r2SCAN meta-GGA predicts that austenite Mn2NiGa has a heat of formation of -0.3 eV atom⁻¹.